Computed values

compound	symmetry	method	conduction-band effective mass [m₀]
Zn5SeTe4	I-4m2	r²SCAN+SOC	0.11